First-principles data

[r2SCAN+rVV10] Cu2ZrSe3 (P2_1/m): overall nucleus-to-nucleus thickness of the 2D sheet = 3.45 Å, single-layer strain on separation from the parent crystal = -0.2 %, d_interlayer (bulk) = 6.21 Å, shortest interlayer contact = 3.68 Å